Crystal, System, Functional, Remark, Zinc-67 quadrupolar coupling C_Q [MHz], Electric field gradient asymmetry parameter
amorphous InGaZnO₄ with a low mass density of 5.53 g cm⁻³, "Zn atom (bonded to 3 O; to 4 O without the defect; 1.69 Å from the defect) at an O vacancy holding one H (charge -1; as H on metal; the missing O was bonded to 2 In and 1 Zn; nearest metals Zn at 1.7 Å, In at 1.7 Å, In at 2.3 Å, Zn at 3.2 Å and In at 3.3 Å)", r2SCAN, "such values missed their lab check; a learned potential made the glass; metals trap two of the electrons, and in HSE06 such forms are almost never as stable as charge +1; the sign means little, as η is near 1", -10.5, 0.98